First-principles data

| Formula | Symmetry | Functional | Magnetic moment per atom [Bohr magnetons per atom] |
|---|---|---|---|
| trigonal BaCoOsO6 | P312 | r2SCAN+U | 0.00 |
| orthorhombic Y5Sn2Sb2 | Cmce | r2SCAN+rVV10 | 0.12 |
| Ni15Al4Si | P4/mmm | r2SCAN | 0.20 |
| Na2UHfSe4 | P2/m | r2SCAN | 0.00 |
| monoclinic Tl3Ca2USe6 | C2/m | r2SCAN+rVV10 | 0.00 |
| Mg4ZrAg5 | P4/mmm | r2SCAN | 0.08 |
| tetragonal Tl2MnBr4Cl | P4/mmm | r2SCAN+U+rVV10 | 0.50 |
| tetragonal Sc3ZrZn2 | P4/mmm | r2SCAN | 0.00 |
| monoclinic Rb3BaPu2O9 | Cm | r2SCAN | 0.00 |
| Ce2Zn3Ge6 | Cmcm | r2SCAN | 0.19 |
| monoclinic Sr5C4S | Cm | r2SCAN+rVV10 | 0.08 |
| V3FeRu2 | Cmmm | r2SCAN | 0.00 |